Calculations on H interstitial near the amorphous Al2O3/amorphous InGaZnO4 interface (0.4 Å inside a-InGaZnO4 from interface 2, coordinated by 1 O (q = +1) or 1 In (q = -1)) with HISS (remark: one site in one model; one charge is only metastable; the glass itself may hold the carrier; its depth differs with its charge; the same calculation in HSE06 missed its lab check) yield an ε(+1/-1) − E_VBM, a-InGaZnO4 of 4.12 eV.
With r2SCAN, we obtain for oxygen-vacancy–hydrogen complex near the amorphous SiO2/amorphous InGaZnO4 interface (model no. 2) (1.7 Å from interface 1 on the amorphous SiO2 side) (remark: one site in one model; a metastable level in HSE06; the passivant doesn't stay bonded at the defect; a nearby site is lower; a lower state of another sort isn't counted; includes a wider rearrangement of the stack; the same calculation in HSE06 missed its lab check) an ε(+2/+1) − E_VBM, a-InGaZnO4 of 1.49 eV.